As4Co3La2Pd in P-4m2 was studied in r2SCAN, where its La 5d projected DOS at the Fermi level (states/eV per La atom) equals 0.36, its La 4f projected DOS at the Fermi level (states/eV per La atom) equals 0.082, its Co 3d projected DOS at the Fermi level (states/eV per Co atom) equals 0.57, its Pd 4d projected DOS at the Fermi level (states/eV per Pd atom) equals 0.19, its As 4s projected DOS at the Fermi level (states/eV per As atom) equals 0.024 and its As 4p projected DOS at the Fermi level (states/eV per As atom) equals 0.19.
Within r2SCAN, FeNb14W in P4/mmm is found to have a Nb 4d projected DOS at the Fermi level (states/eV per Nb atom) of 0.94, a W 5d projected DOS at the Fermi level (states/eV per W atom) of 0.74 and a Fe 3d projected DOS at the Fermi level (states/eV per Fe atom) of 1.10.
Within r2SCAN, AgAsO5Pd in C2/c is found to have an Ag 4d projected DOS at the Fermi level (states/eV per Ag atom) of 0.12, a Pd 4d projected DOS at the Fermi level (states/eV per Pd atom) of 0.28, an As 4s projected DOS at the Fermi level (states/eV per As atom) of 0.007, an As 4p projected DOS at the Fermi level (states/eV per As atom) of 0.011 and an O 2p projected DOS at the Fermi level (states/eV per O atom) of 0.13.
G-phase Co16Nb6Si7 was studied in r2SCAN, where its Nb 4d projected DOS at the Fermi level (states/eV per Nb atom) equals 0.72, its Co 3d projected DOS at the Fermi level (states/eV per Co atom) equals 0.68 and its Si 3p projected DOS at the Fermi level (states/eV per Si atom) equals 0.18.
Within r2SCAN, EuIrIn4 in Pmma is found to have a Eu 5d projected DOS at the Fermi level (states/eV per Eu atom) of 0.29, a Eu 4f projected DOS at the Fermi level (states/eV per Eu atom) of 0.80, an Ir 5d projected DOS at the Fermi level (states/eV per Ir atom) of 0.29, an In 5s projected DOS at the Fermi level (states/eV per In atom) of 0.026 and an In 5p projected DOS at the Fermi level (states/eV per In atom) of 0.22.
Within r2SCAN, Co4Ga in I4/m is found to have a Co 3d projected DOS at the Fermi level (states/eV per Co atom) of 0.72, a Ga 4s projected DOS at the Fermi level (states/eV per Ga atom) of 0.052 and a Ga 4p projected DOS at the Fermi level (states/eV per Ga atom) of 0.22.
Within r2SCAN, InPt2SrZn in I-4m2 is found to have a Sr 4d projected DOS at the Fermi level (states/eV per Sr atom) of 0.31, a Pt 5d projected DOS at the Fermi level (states/eV per Pt atom) of 0.26, a Zn 3d projected DOS at the Fermi level (states/eV per Zn atom) of 0.007, an In 5s projected DOS at the Fermi level (states/eV per In atom) of 0.090 and an In 5p projected DOS at the Fermi level (states/eV per In atom) of 0.54.
Co6GeZn5 in P2/m was studied in r2SCAN, where its Co 3d projected DOS at the Fermi level (states/eV per Co atom) equals 0.32, its Zn 3d projected DOS at the Fermi level (states/eV per Zn atom) equals 0.009, its Ge 4s projected DOS at the Fermi level (states/eV per Ge atom) equals 0.043 and its Ge 4p projected DOS at the Fermi level (states/eV per Ge atom) equals 0.25.
Within r2SCAN, Zr3Ni2Ge4 in C2/m is found to have a Zr 4d projected DOS at the Fermi level (states/eV per Zr atom) of 0.86, a Ni 3d projected DOS at the Fermi level (states/eV per Ni atom) of 0.50, a Ge 4s projected DOS at the Fermi level (states/eV per Ge atom) of 0.013 and a Ge 4p projected DOS at the Fermi level (states/eV per Ge atom) of 0.13.
Within r2SCAN, PSSc2 in R-3m is found to have a Sc 3d projected DOS at the Fermi level (states/eV per Sc atom) of 0.62, a P 3p projected DOS at the Fermi level (states/eV per P atom) of 0.062 and a S 3p projected DOS at the Fermi level (states/eV per S atom) of 0.067.
Within r2SCAN, ScTaFeCo in F-43m is found to have a Sc 3d projected DOS at the Fermi level (states/eV per Sc atom) of 0.19, a Ta 5d projected DOS at the Fermi level (states/eV per Ta atom) of 0.52, a Fe 3d projected DOS at the Fermi level (states/eV per Fe atom) of 0.38 and a Co 3d projected DOS at the Fermi level (states/eV per Co atom) of 0.21.
BiCu5Pd6 in Cmmm was studied in r2SCAN, where its Pd 4d projected DOS at the Fermi level (states/eV per Pd atom) equals 0.22, its Cu 3d projected DOS at the Fermi level (states/eV per Cu atom) equals 0.15, its Bi 6s projected DOS at the Fermi level (states/eV per Bi atom) equals 0.082 and its Bi 6p projected DOS at the Fermi level (states/eV per Bi atom) equals 0.48.
Within r2SCAN, Pt3Sb2Sr in C2/m is found to have a Sr 4d projected DOS at the Fermi level (states/eV per Sr atom) of 0.31, a Pt 5d projected DOS at the Fermi level (states/eV per Pt atom) of 0.38, a Sb 5s projected DOS at the Fermi level (states/eV per Sb atom) of 0.047 and a Sb 5p projected DOS at the Fermi level (states/eV per Sb atom) of 0.44.
Within r2SCAN, C4RhTi6 in Cmcm is found to have a Ti 3d projected DOS at the Fermi level (states/eV per Ti atom) of 0.43, a Rh 4d projected DOS at the Fermi level (states/eV per Rh atom) of 0.19 and a C 2p projected DOS at the Fermi level (states/eV per C atom) of 0.064.
Al4Mg5Pd4 in I4/m was studied in r2SCAN, where its Pd 4d projected DOS at the Fermi level (states/eV per Pd atom) equals 0.10 and its Al 3p projected DOS at the Fermi level (states/eV per Al atom) equals 0.30.
Within r2SCAN, CuHf5Pb3 in P6_3/mcm is found to have a Hf 5d projected DOS at the Fermi level (states/eV per Hf atom) of 1.03, a Cu 3d projected DOS at the Fermi level (states/eV per Cu atom) of 0.11, a Pb 6s projected DOS at the Fermi level (states/eV per Pb atom) of 0.013 and a Pb 6p projected DOS at the Fermi level (states/eV per Pb atom) of 0.11.
Within r2SCAN, ordered Hf0.5Ti1.5Pd in P4mm is found to have a Hf 5d projected DOS at the Fermi level (states/eV per Hf atom) of 0.56, a Ti 3d projected DOS at the Fermi level (states/eV per Ti atom) of 0.68 and a Pd 4d projected DOS at the Fermi level (states/eV per Pd atom) of 0.22.
Ac2PtZn3 in Pmm2 was studied in r2SCAN, where its Ac 6d projected DOS at the Fermi level (states/eV per Ac atom) equals 1.08, its Ac 5f projected DOS at the Fermi level (states/eV per Ac atom) equals 0.19, its Pt 5d projected DOS at the Fermi level (states/eV per Pt atom) equals 0.12 and its Zn 3d projected DOS at the Fermi level (states/eV per Zn atom) equals 0.008.
Ta2GaC in R-3m was studied in r2SCAN, where its Ta 5d projected DOS at the Fermi level (states/eV per Ta atom) equals 0.64, its Ga 4s projected DOS at the Fermi level (states/eV per Ga atom) equals 0.085, its Ga 4p projected DOS at the Fermi level (states/eV per Ga atom) equals 0.22 and its C 2p projected DOS at the Fermi level (states/eV per C atom) equals 0.10.
AsCoNSr2 in P4/mmm was studied in r2SCAN, where its Sr 4d projected DOS at the Fermi level (states/eV per Sr atom) equals 0.065, its Co 3d projected DOS at the Fermi level (states/eV per Co atom) equals 2.32, its As 4s projected DOS at the Fermi level (states/eV per As atom) equals 0.015, its As 4p projected DOS at the Fermi level (states/eV per As atom) equals 0.56 and its N 2p projected DOS at the Fermi level (states/eV per N atom) equals 0.038.
Within r2SCAN, La8Mg2In in C2/m is found to have a La 5d projected DOS at the Fermi level (states/eV per La atom) of 1.03, a La 4f projected DOS at the Fermi level (states/eV per La atom) of 0.11, an In 5s projected DOS at the Fermi level (states/eV per In atom) of 0.042 and an In 5p projected DOS at the Fermi level (states/eV per In atom) of 0.50.
Au4Ba3Ge2 in C2/m was studied in r2SCAN, where its Ba 5d projected DOS at the Fermi level (states/eV per Ba atom) equals 0.39, its Au 5d projected DOS at the Fermi level (states/eV per Au atom) equals 0.12, its Ge 4s projected DOS at the Fermi level (states/eV per Ge atom) equals 0.036 and its Ge 4p projected DOS at the Fermi level (states/eV per Ge atom) equals 1.22.
Within r2SCAN, Cs2O12PaU3 in R-3m is found to have a Pa 6d projected DOS at the Fermi level (states/eV per Pa atom) of 0.004, a Pa 5f projected DOS at the Fermi level (states/eV per Pa atom) of 0.018, a U 6d projected DOS at the Fermi level (states/eV per U atom) of 0.002, a U 5f projected DOS at the Fermi level (states/eV per U atom) of 3.57 and an O 2p projected DOS at the Fermi level (states/eV per O atom) of 0.002.
Within r2SCAN, AlAu2Mg3Y3 in P-62m is found to have an Y 4d projected DOS at the Fermi level (states/eV per Y atom) of 1.12, an Au 5d projected DOS at the Fermi level (states/eV per Au atom) of 0.062 and an Al 3p projected DOS at the Fermi level (states/eV per Al atom) of 0.71.